aqueous [Ge(H2O)4]²⁺, seesaw, singlet by B3LYP-D4/C-PCM with 12 explicit outer waters -> mean Ge–O(water) bond distance 2.159 Å, number of solute–outer water hydrogen bonds with the solute as donor 8, hydrogen-bond number N<sub>HB</sub> (donor: outer waters, acceptor: solute) 2